First-principles data

Formula; System; Functional; Remark; Result
thermal AB-cycle ALD of TaSi₂ (A = TaCl₅, B = Si₃H₈) on Si-terminated TaSi₂(101̄2); doses: 10 Pa for 2 s then 100 Pa for 10 s, with 5 s purges; a mean-field microkinetic model on optB88-vdW//rev-vdW-DF2 (worse than guessing on published processes); "this model missed its lab check; some by-products' volatility is assumed; saturation is unsure, as dense layers rebuild the surface; self-limited growth; the amount may depend on the film's assumed reach"; "net Si gain per ALD cycle at a substrate temperature of 400 °C 3.2 atoms/nm²; net Ta gain per ALD cycle at a substrate temperature of 400 °C 1.6 atoms/nm²"
TiSi₂ thermal ALD with sequential TiF₄ and SiH₃CH₃ pulses on Si-terminated C54-type TiSi₂(111); doses: 10 Pa for 2 s then 100 Pa for 10 s, with 5 s purges; a mean-field microkinetic model on r2SCAN+rVV10//rev-vdW-DF2 (worse than guessing on published processes); "this model missed its lab check; some by-products' volatility is assumed; saturation is unsure, as dense layers rebuild the surface; no growth of TiSi2, with solid TiC favoured; that may be false, as this functional puts deposition too far uphill"; "net Si gain per ALD cycle at a substrate temperature of 100 °C 0.00 atoms/nm²; net Ti gain per ALD cycle at a substrate temperature of 100 °C 0.00 atoms/nm²"